Simulation summary

[GGA-PBEsol] (100)-oriented ScFeC₂ surface in No. 129, 5.0 Å thick film: electronic DOS in a window of about ±0.2 eV centered on the Fermi energy = 0.638 states/eV per atom, spin polarization P close to the Fermi level = -39.78 %, highest spin magnetic moment among all atomic sites = 2.009 Bohr magnetons